{"formula": "AlB2-type B2Gd(10-10) surface", "case": "terminated by a half-occupied layer of Gd over B", "xc": "r2SCAN", "direction-averaged surface stress (tensile positive) [N/m]": 1.8}
{"formula": "Hf5NiSn3(0001) surface", "sg": "P6_3/mcm, no. 193", "case": "terminated by a half-occupied layer of Hf2Ni over Hf3Sn3", "xc": "r2SCAN", "direction-averaged surface stress (tensile positive) [N/m]": 1.6}
{"formula": "Mg2MnN4Sr(010) surface", "sg": "Pmn2_1, no. 31", "case": "terminated by Mg2N2 over N", "xc": "r2SCAN", "direction-averaged surface stress (tensile positive) [N/m]": 1.4}
{"formula": "Cu4SiP8", "sg": "I41/a", "case": "(110) surface, ending in Cu over P, Cu and P", "xc": "r2SCAN", "direction-averaged surface stress (tensile positive) [N/m]": 0.6}
{"formula": "Y2SnTe4", "sg": "C2/m", "case": "(40-1) surface, ending in half a plane of Sn over Te", "xc": "r²SCAN+rVV10", "direction-averaged surface stress (tensile positive) [N/m]": 0.3}
{"formula": "GaInSb2(110) surface", "sg": "I-42d, no. 122", "case": "terminated by Sb over InGa", "xc": "r²SCAN+rVV10", "direction-averaged surface stress (tensile positive) [N/m]": 0.5}
{"formula": "Heusler InPd2Y(110) surface", "case": "terminated by InPd2Y over InPd2Y", "xc": "r2SCAN", "direction-averaged surface stress (tensile positive) [N/m]": 2.0}
{"formula": "AlCaInS4(110) surface", "sg": "Cmcm, no. 63", "case": "terminated by InAl over S", "xc": "r2SCAN", "direction-averaged surface stress (tensile positive) [N/m]": 0.4}
{"formula": "Bi2InS4", "sg": "Pbam", "case": "(010) surface, ending in S over Bi", "xc": "r2SCAN", "direction-averaged surface stress (tensile positive) [N/m]": 0.1}
{"formula": "InIr2Mg2RhY3(010) surface", "sg": "Amm2, no. 38", "case": "terminated by Y over Ir", "xc": "r2SCAN", "direction-averaged surface stress (tensile positive) [N/m]": 0.6}
{"formula": "Ba2GeSe2Te2(10-1) surface", "sg": "P2_1/m, no. 11", "case": "terminated by Ba over Te", "xc": "r²SCAN+rVV10", "direction-averaged surface stress (tensile positive) [N/m]": 0.1}
{"formula": "Be5Fe(100) surface", "sg": "F-43m, no. 216", "case": "terminated by a half-occupied layer of Be over 2 Be", "xc": "r2SCAN", "direction-averaged surface stress (tensile positive) [N/m]": 0.4}
{"formula": "La3O7Ti2(001) surface", "sg": "I4/mmm, no. 139", "case": "terminated by O over La", "xc": "r2SCAN", "direction-averaged surface stress (tensile positive) [N/m]": 1.4}
{"formula": "CdS2Zn(010) surface", "sg": "Pmc2_1, no. 26", "case": "terminated by CdS over Zn", "xc": "r2SCAN", "direction-averaged surface stress (tensile positive) [N/m]": 0.1}
{"formula": "NaTl-type LiZn", "sg": "Fd-3m", "case": "(111) surface, ending in Li over Zn", "xc": "r2SCAN", "direction-averaged surface stress (tensile positive) [N/m]": 0.6}
{"formula": "Na2OSb2Ti2(001) surface", "sg": "I4/mmm, no. 139", "case": "terminated by Na over Sb", "xc": "r2SCAN", "direction-averaged surface stress (tensile positive) [N/m]": 0.2}
{"formula": "TaCrP", "sg": "Pnma", "case": "(001) surface, ending in Cr over P", "xc": "r2SCAN", "direction-averaged surface stress (tensile positive) [N/m]": 2.4}
{"formula": "GeO5Sn3(001) surface", "sg": "P2_1, no. 4", "case": "terminated by a half-occupied layer of Sn over Sn", "xc": "r2SCAN", "direction-averaged surface stress (tensile positive) [N/m]": 0.2}
{"formula": "L12 Co3Ta(111) surface", "case": "terminated by Co3Ta over Co3Ta", "xc": "r2SCAN", "direction-averaged surface stress (tensile positive) [N/m]": 2.3}
{"formula": "BaCaFeF7", "sg": "P2/c", "case": "(001) surface, ending in 3 F over Ba", "xc": "r²SCAN+U", "direction-averaged surface stress (tensile positive) [N/m]": 0.7}
{"formula": "Mg5Ga2", "sg": "Ibam", "case": "(010) surface, ending in half a plane of Mg over Mg and Ga", "xc": "r2SCAN", "direction-averaged surface stress (tensile positive) [N/m]": 0.7}
{"formula": "Y3PdPt2In3", "sg": "P-62m", "case": "(10-10) surface, ending in half a plane of YPdIn over In", "xc": "r2SCAN", "direction-averaged surface stress (tensile positive) [N/m]": 0.9}
{"formula": "IrMgRhV(100) surface", "sg": "P4mm, no. 99", "case": "terminated by a half-occupied layer of RhIr over MgV", "xc": "r2SCAN", "direction-averaged surface stress (tensile positive) [N/m]": 1.3}
{"formula": "Ba3O6Y2(101) surface", "sg": "I4/mmm, no. 139", "case": "terminated by O over Y", "xc": "r2SCAN", "direction-averaged surface stress (tensile positive) [N/m]": 0.9}
{"formula": "FeSc3Si3(20-1) surface", "sg": "C2/m, no. 12", "case": "terminated by Sc over Sc2Si", "xc": "r2SCAN", "direction-averaged surface stress (tensile positive) [N/m]": 0.8}
{"formula": "perovskite NO2SrTa(100) surface", "sg": "I4/mcm, no. 140", "case": "terminated by O over SrTaN", "xc": "r2SCAN", "direction-averaged surface stress (tensile positive) [N/m]": 1.0}
{"formula": "Al2Li3(10-11) surface", "sg": "R-3m, no. 166", "case": "terminated by Li over Al", "xc": "r2SCAN", "direction-averaged surface stress (tensile positive) [N/m]": 1.1}
{"formula": "Nb2Rh2GaSb", "sg": "I-42d", "case": "(101) surface, ending in half a plane of Rh over NbSb, Rh and NbGa", "xc": "r2SCAN", "direction-averaged surface stress (tensile positive) [N/m]": 3.0}
{"formula": "NaAg2", "sg": "Fd-3m", "case": "(100) surface, ending in half a plane of Ag over Na", "xc": "r2SCAN", "direction-averaged surface stress (tensile positive) [N/m]": 0.5}
{"formula": "Ni4P16V(10-1) surface", "sg": "C2/c, no. 15", "case": "terminated by P over Ni and 3 P", "xc": "r2SCAN", "direction-averaged surface stress (tensile positive) [N/m]": 1.0}
{"formula": "Nb4NiSi", "sg": "P4/mcc", "case": "(100) surface, ending in half a plane of Ni over Nb", "xc": "r2SCAN", "direction-averaged surface stress (tensile positive) [N/m]": 3.5}
{"formula": "NiPdSi2(10-1) surface", "sg": "P2_1/m, no. 11", "case": "terminated by Si over Si and NiPd", "xc": "r2SCAN", "direction-averaged surface stress (tensile positive) [N/m]": 3.1}